DFT-r2SCAN predicts that Ag at the (11-22)[1-100] symmetric tilt grain boundary in hcp Ru (one solute atom per 0.95 nm²) (remark: this method missed its lab check) has an energy change on moving the solute from a substitutional site in bulk Ru to the most stable segregation site of -0.47 eV.